Q: What does GW (G₀W₀@PBE) give for wurtzite BP (P63mc)?
A: The computed energy gap is 1.65 eV.
Measurements on BP (F-43m) find a band gap of 2.0 eV (298 K).

Q: What does DFT (PBEsol) give for Al₃As₂Sb (Imm2) (ε_biax = +2% in the (001) plane, all other strains zero)?
A: The computed energy gap is 1.02 eV.

Task: estimate the HSE06@PBE result for ZrHfSrPbO₆ (F4̄3m).
Answer: computed energy gap 4.60 eV

Task: estimate the DFT-LDA result for CuPb₂N₂ (I4/mmm) (same cell size and shape as Pb₂ZnN₂).
Answer: computed energy gap 0.00 eV

Q: What does HSE06 hybrid DFT give for Hf₂ScKO₆ (Amm2)?
A: The computed energy gap is 5.15 eV.

Q: What does DFT (PBE) give for Hg₃Cd₂Se₂Te₃ (Imm2) (-1.5% biaxial strain parallel to (001))?
A: The computed energy gap is 0.00 eV.

Task: estimate the DFT-LDA result for a sheet of Sb3InSe2Te4 (+1.5% uniaxial strain in its plane, at right angles to a shortest lattice vector).
Answer: computed energy gap 0.43 eV

Task: estimate the HSE06@PBE result for Ta₂O₅ (Cmmm) (ε_biax = +2% in the (100) plane, all other strains zero).
Answer: computed energy gap 3.87 eV
In the lab, unstrained Ta2O5 (phase not stated) shows a band gap of 4.2 eV (300 K).